Task: estimate the DFT (r2SCAN) result for the neutral V$_{In}$ defect (12-fold site) in trigonal AgIn$_{5}$Y$_{3}$ (space group P31m) (calculated in a cell of 27 atoms).
Answer: density of states N(E) averaged over approximately E$_{F}$ ± 0.4 eV 0.409 states/eV per atom

Q: What does hybrid DFT (HSE06) give for the Sn$_{Ge}$ defect in beta-Ge$_{2}$Mo (substituted fraction x = 1/18)?
A: The density of states N(E) averaged over approximately E$_{F}$ ± 0.4 eV is 0.110 states/eV per atom.

Q: What does r2SCAN+SOC give for the neutral V$_{In}$ defect in trigonal AuInSb (space group P3m1) (calculated in a cell of 27 atoms)?
A: The density of states N(E) averaged over approximately E$_{F}$ ± 0.4 eV is 0.489 states/eV per atom.

Q: What does vdW-DF3-opt2 give for the Au$_{Pd}$ defect in hexagonal BaGa$_{2}$Pd$_{3}$ (space group P6/mmm) (substituted fraction x = 1/18)?
A: The density of states N(E) averaged over approximately E$_{F}$ ± 0.4 eV is 0.387 states/eV per atom.